First-principles data

r2SCAN meta-GGA gives Fe4Ni5 (space group P4/mmm) a total magnetic moment per atom of 1.69 Bohr magnetons per atom.

r2SCAN meta-GGA predicts that scandium phosphate (space group C2221, #20) has a total magnetic moment per atom of 0.00 Bohr magnetons per atom.

r2SCAN meta-GGA predicts that lithium thorium silicide (Li4Th3Si4) (space group Immm, #71) has a total magnetic moment per atom of 0.00 Bohr magnetons per atom.

r2SCAN meta-GGA predicts that tarbuttite (zinc hydroxyphosphate) has a total magnetic moment per atom of 0.00 Bohr magnetons per atom.

r2SCAN meta-GGA gives MnP-type ruthenium monophosphide a total magnetic moment per atom of 0.00 Bohr magnetons per atom.

r2SCAN meta-GGA predicts that the La-Au compound LaAu (space group Cmcm, #63) has a total magnetic moment per atom of 0.00 Bohr magnetons per atom.

r2SCAN meta-GGA gives mercury zinc sulfide (HgZn2S3) (space group Cc, #9) a total magnetic moment per atom of 0.00 Bohr magnetons per atom.

r2SCAN meta-GGA gives the Sc-Ti compound ScTi (space group Pbcm, #57) a total magnetic moment per atom of 0.00 Bohr magnetons per atom.